First-principles data

We ran DFT (r2SCAN) on CuAl2-type Ta2Ni (space group I4/mcm) and found that its ρ_calc is 15.06 g/cc, its decomposition energy (negative if stable) is -58 meV atom⁻¹, its crystal binding energy relative to isolated atoms is 7.11 eV atom⁻¹ and its N(EF) is 0.85 per eV per atom.
When Magnéli phase Ti9O17 is calculated with DFT (r2SCAN), the ρ_calc is 4.27 g/cc, the decomposition energy (negative if stable) is 4 meV atom⁻¹, the crystal binding energy relative to isolated atoms is 6.78 eV atom⁻¹ and the N(EF) is 0.24 per eV per atom.
We ran r2SCAN+rVV10 on In3Se4 (space group R-3m, No. 166) and found that its ρ_calc is 5.46 g/cc, its decomposition energy (negative if stable) is 80 meV atom⁻¹, its crystal binding energy relative to isolated atoms is 3.27 eV atom⁻¹ and its N(EF) is 0.43 per eV per atom.
When brannerite CeTi2O6 is calculated with DFT (r2SCAN), the ρ_calc is 4.92 g/cc, the decomposition energy (negative if stable) is 5 meV atom⁻¹ and the crystal binding energy relative to isolated atoms is 6.83 eV atom⁻¹.
We ran r2SCAN+rVV10 on Ga2AlAsTe2Se (space group Cm) and found that its ρ_calc is 5.10 g/cc, its crystal binding energy relative to isolated atoms is 3.43 eV atom⁻¹ and its N(EF) is 0.043 per eV per atom.
We ran optB86b-vdW on (NO2)8Sb7(AsF6)F42 (space group Immm, No. 71) and found that its ρ_calc is 3.37 g/cc and its decomposition energy (negative if stable) is 0 meV atom⁻¹.
We ran DFT (r2SCAN) on BeZnSi2As4 (space group I-4) and found that its ρ_calc is 4.43 g/cc, its decomposition energy (negative if stable) is 10 meV atom⁻¹ and its crystal binding energy relative to isolated atoms is 3.54 eV atom⁻¹.
We ran DFT (r2SCAN) on ZrRh (space group Cmcm, No. 63) and found that its ρ_calc is 8.92 g/cc, its decomposition energy (negative if stable) is -80 meV atom⁻¹, its crystal binding energy relative to isolated atoms is 6.44 eV atom⁻¹ and its N(EF) is 0.39 per eV per atom.
When Zn4TeSe3 (space group Pmm2) is calculated with r2SCAN+rVV10, the ρ_calc is 5.47 g/cc, the decomposition energy (negative if stable) is 15 meV atom⁻¹ and the crystal binding energy relative to isolated atoms is 2.91 eV atom⁻¹.
We ran r2SCAN+rVV10 on InAsSe (space group Pnma, No. 62) and found that its ρ_calc is 5.56 g/cc, its decomposition energy (negative if stable) is 41 meV atom⁻¹ and its crystal binding energy relative to isolated atoms is 3.22 eV atom⁻¹.
We ran DFT (r2SCAN) on AcGaO3 (space group Pm-3m, No. 221) and found that its ρ_calc is 9.33 g/cc, its decomposition energy (negative if stable) is -43 meV atom⁻¹ and its crystal binding energy relative to isolated atoms is 5.94 eV atom⁻¹.
When 1T-TiS2 (space group P-3m1, No. 164) is calculated with r2SCAN+rVV10, the ρ_calc is 3.21 g/cc, the decomposition energy (negative if stable) is -28 meV atom⁻¹ and the crystal binding energy relative to isolated atoms is 5.20 eV atom⁻¹. As measured, TiS2 (P-3m1) has a density of 3.22 g/cm³ (hexagonal) and a cohesive energy of 4.94 eV per atom (heats of formation).
When Ba5Ga6O14 (space group Cmc2_1, No. 36) is calculated with DFT (r2SCAN), the ρ_calc is 5.45 g/cc, the decomposition energy (negative if stable) is 42 meV atom⁻¹ and the crystal binding energy relative to isolated atoms is 5.18 eV atom⁻¹.
We ran r2SCAN+U+rVV10 on AgMg3Cr8F48 (space group P-1, No. 2) and found that its ρ_calc is 3.48 g/cc and its decomposition energy (negative if stable) is 7 meV atom⁻¹.
When NaZn2GaSe4 (space group I-42m, No. 121) is calculated with r2SCAN+rVV10, the ρ_calc is 4.61 g/cc, the decomposition energy (negative if stable) is 52 meV atom⁻¹ and the crystal binding energy relative to isolated atoms is 3.15 eV atom⁻¹.
We ran r2SCAN+rVV10 on MgZnSeS (space group Pna2_1, No. 33) and found that its ρ_calc is 3.70 g/cc, its decomposition energy (negative if stable) is 57 meV atom⁻¹ and its crystal binding energy relative to isolated atoms is 3.53 eV atom⁻¹.
When Gd2HgO4 (space group C2/m, No. 12) is calculated with r2SCAN+rVV10, the ρ_calc is 8.99 g/cc, the decomposition energy (negative if stable) is -42 meV atom⁻¹ and the crystal binding energy relative to isolated atoms is 5.82 eV atom⁻¹.
When AgCdGaS3 (space group Cm) is calculated with r2SCAN+rVV10, the ρ_calc is 4.75 g/cc, the decomposition energy (negative if stable) is 30 meV atom⁻¹ and the crystal binding energy relative to isolated atoms is 3.44 eV atom⁻¹.
We ran DFT (r2SCAN) on MgGaAl (space group Pnma, No. 62) and found that its ρ_calc is 3.66 g/cc, its decomposition energy (negative if stable) is -4 meV atom⁻¹, its crystal binding energy relative to isolated atoms is 2.83 eV atom⁻¹ and its N(EF) is 0.28 per eV per atom.
We ran DFT (r2SCAN) on DyNiGa5 (space group P4/mmm, No. 123) and found that its ρ_calc is 7.92 g/cc, its decomposition energy (negative if stable) is 10 meV atom⁻¹ and its N(EF) is 0.36 per eV per atom.
We ran DFT (r2SCAN) on Ruddlesden-Popper Ba2ZrO4 (space group I4/mmm, No. 139) and found that its ρ_calc is 6.02 g/cc, its decomposition energy (negative if stable) is -9 meV atom⁻¹ and its crystal binding energy relative to isolated atoms is 6.40 eV atom⁻¹.
When Zr3RhS (space group Cmcm, No. 63) is calculated with DFT (r2SCAN), the ρ_calc is 6.92 g/cc, the decomposition energy (negative if stable) is -14 meV atom⁻¹, the crystal binding energy relative to isolated atoms is 6.21 eV atom⁻¹ and the N(EF) is 0.38 per eV per atom.
When Mg4Hg11TiSe16 (space group I-42m, No. 121) is calculated with r2SCAN+rVV10, the ρ_calc is 6.67 g/cc, the decomposition energy (negative if stable) is 86 meV atom⁻¹, the crystal binding energy relative to isolated atoms is 2.55 eV atom⁻¹ and the N(EF) is 0.13 per eV per atom.
When CaPt3O6 (space group Cmmm, No. 65) is calculated with DFT (r2SCAN), the ρ_calc is 10.08 g/cc, the decomposition energy (negative if stable) is -38 meV atom⁻¹ and the crystal binding energy relative to isolated atoms is 4.84 eV atom⁻¹.
When Y2Cu2Cd (space group P4/mbm, No. 127) is calculated with DFT (r2SCAN), the ρ_calc is 6.60 g/cc, the decomposition energy (negative if stable) is 14 meV atom⁻¹, the crystal binding energy relative to isolated atoms is 3.73 eV atom⁻¹ and the N(EF) is 0.88 per eV per atom.
We ran DFT (r2SCAN) on Ac2SnI2 (space group R-3m, No. 166) and found that its ρ_calc is 5.96 g/cc, its decomposition energy (negative if stable) is -42 meV atom⁻¹ and its crystal binding energy relative to isolated atoms is 3.99 eV atom⁻¹.
When ScTiN2 (space group R-3m, No. 166) is calculated with DFT (r2SCAN), the ρ_calc is 4.86 g/cc, the decomposition energy (negative if stable) is 6 meV atom⁻¹, the crystal binding energy relative to isolated atoms is 6.63 eV atom⁻¹ and the N(EF) is 0.25 per eV per atom.
When L12 TaRh3 is calculated with DFT-PBEsol, the ρ_calc is 14.29 g/cc, the decomposition energy (negative if stable) is -108 meV atom⁻¹ and the N(EF) is 0.49 per eV per atom.
We ran r2SCAN+rVV10 on TaTeS (space group P3m1, No. 156) and found that its ρ_calc is 8.15 g/cc, its decomposition energy (negative if stable) is 101 meV atom⁻¹, its crystal binding energy relative to isolated atoms is 5.39 eV atom⁻¹ and its N(EF) is 0.67 per eV per atom.
We ran DFT (r2SCAN) on Y4Ni3Zn (space group Pmm2, No. 25) and found that its ρ_calc is 5.96 g/cc, its decomposition energy (negative if stable) is 16 meV atom⁻¹, its crystal binding energy relative to isolated atoms is 4.35 eV atom⁻¹ and its N(EF) is 0.68 per eV per atom.
When B2 ScAg (NM calculation) is calculated with DFT (r2SCAN), the ρ_calc is 6.37 g/cc, the crystal binding energy relative to isolated atoms is 3.71 eV atom⁻¹ and the N(EF) is 0.683 per eV per atom.
We ran OFR2 on Fe7Co2 (space group P-3m1, No. 164) and found that its ρ_calc is 8.42 g/cc and its N(EF) is 0.41 per eV per atom.